Simulation summary

zirconium tantalum carbide ZrTaC$_2$ (space group Pmmn, orthorhombic), (010) slab, 6.8 Å slab by r2SCAN+rVV10 -> calculated bandgap 0.00 eV
zirconium tin selenide Zr$_2$Sn$_3$Se$_{10}$ (space group C2/m, monoclinic), 2D sheet, 2 ML by HSE06+D3 -> E$_{vac}$ − E$_{CBM}$ 5.14 eV
Ni2CuAl3 (space group P21/m), neutral Ni vacancy (site 1 of 2), 24-atom cell by WC -> mean density of states in a window of roughly ±0.4 eV centred on E$_F$ 0.300 states/eV per atom
AlGeP(11$\bar{2}$0) (space group P3m1, trigonal), 3.9 Å slab by DFT (r2SCAN) -> ionization energy 5.46 eV